Calculated properties

formula  space group  case  method  remark  ¹³C Fermi contact term a [MHz]  b(¹³C) (where A∥ = a + 2b) [MHz]  Voronoi atomic spin population ρ [electrons]  Ns↑ − Ns↓ in the atom's PAW sphere [electrons]  p-projected spin magnetization within the atom's PAW sphere [electrons]
cubic diamond (C)  -  beryllium–vacancy pair (VC–BeC), charge +1, spin 1/2, about Cs symmetry, nucleus: C with 4 C at 1.53 to 1.56 Å, 5.97 Å from the atom with the most spin, mean of 2 alike  HSE  may not be the lowest state of this charge  13.0  2.41  0.018  0.002  0.011
4H-SiC  P63mc  defect pair of a carbon self-interstitial and a scandium-for-silicon substitution (C_i–Sc_Si), 4H polytype, charge -2, spin 1/2, on the quasi-cubic site of Si, about Cs symmetry, nucleus: C with 1 C at 1.39 Å, 2 Si at 1.73 to 1.86 Å and 1 Sc at 2.11 Å, part of the defect and with the most spin, mean of 2 alike  HSE  -  13.6  24.6  0.264  0.006  0.129